First-principles data

We ran DFT (r2SCAN) on α-Li3N ((0001) biaxial strain, ε = -1%) and found that its ΔE vs. the undeformed cell is 1.139 meV atom⁻¹ and its avg. in-plane stress (+ = tension) is -1.718 GPa.
We ran GFN1-xTB (tight binding) on ordered In0.4Ga0.6P (R3m, #160) and found that its minimum optical phonon frequency ω_min at the Γ point (imaginary modes negative) is 37.43 cm^-1.
When GaAl2PAs2 (P3m1, #156) (uniaxial strain ε = +0.75% along [0001]) is calculated with DFT-PBE, the minimum optical phonon frequency ω_min at the Γ point (imaginary modes negative) is 64.05 cm^-1.
We ran SevenNet-l3i5 (machine-learned potential) on MgZnO2 (P3m1) and found that its volume is 12 Å3/atom.
When Ga4P2AsSb (P-42m, #111) is calculated with PBE+D3(BJ), the aggregate shear-wave velocity VS is 2.953 km/s and the Debye temperature from elastic constants is 341.0 K.
When ZrN (P63/mmc) (-1% uniaxial strain along [0001]) is calculated with DFT (r2SCAN), the electronic density of states near the Fermi level (within about 0.2 eV) is 0.250 states/eV per atom, the ΔE vs. the undeformed cell is 1.944 meV atom⁻¹ and the axial stress under uniaxial loading (tensile positive) is -5.167 GPa.
When thenardite (Na2SO4) (Fddd, #70) is calculated with DFT (r2SCAN), the electron effective mass is 0.53 m₀.
We ran PBE+D3(BJ) on ordered AlSe0.75S0.25 (P3m1, #156) (ε = +1% along [11-20], all other strain components zero) and found that its minimum optical phonon frequency ω_min at the Γ point (imaginary modes negative) is 21.44 cm^-1 and its ⟨ε∞⟩ is 6.494.